DFT results

* rhombohedral TaLaBa2O6 [No. 148]: DFT-r2SCAN lowest zone-centre optic mode frequency (negative when imaginary) 32.29 cm^-1
* GaAl3N3P [Cm], +3% biaxial strain in the (010) plane, other dimensions held: DFT-r2SCAN DOS within ~0.2 eV of EF 0.056 states/eV per atom, elastic strain energy 23.95 meV atom⁻¹, half-trace of the in-plane stress tensor (compression negative) 9.173 GPa
* orthorhombic BiOsSb [No. 31]: DFT-PBEsol (remark: without LO-TO splitting) top zone-centre optical mode 224 cm^-1
* Mg3Ag2Zn [Cmmm]: DFT-PBEsol volume per atom 18 Å3/atom
* monoclinic silver metagermanate (Ag2GeO3) [No. 9]: DFT (LDA) (remark: doubtful: it includes the strain energy of another functional's geometry) formation energy per atom -1.0 eV/atom
* InPd [Pm-3m]: TPSS (remark: doubtful) DOS within ~0.4 eV of EF 0.369 states/eV per atom
* Ti2Ge5C7 [R3m], +2.4% biaxial strain in the (0001) plane, other dimensions held: DFT-r2SCAN static dielectric constant κ 15
* tetragonal In3Fe [No. 136]: DFT-HSE06 (remark: doubtful: a missing or small moment may come from starting with too little spin, or none) volume per atom 21 Å3/atom
* KMgCuSe2 [P2/c], at 2 GPa: DFT-PBEsol calculated energy gap 1.9 eV
* monoclinic Cu3AgIr [No. 8], +3.6% biaxial strain in the (001) plane: HSE12s (remark: doubtful: the k-mesh, or the interpolation on it, may be too coarse) DOS within ~0.2 eV of EF 0.446 states/eV per atom
* hexagonal NiTaGe [No. 187]: DFT-r2SCAN DOS within ~0.2 eV of EF 0.564 states/eV per atom, average Fermi velocity 2.469 10⁵ m/s
* orthorhombic AlLiH2 [No. 63]: PET-OMat-S (machine-learned potential) (remark: doubtful: it relaxed to a cell whose proportions differ from the given one's by over 8%) formation energy per atom -0.1 eV/atom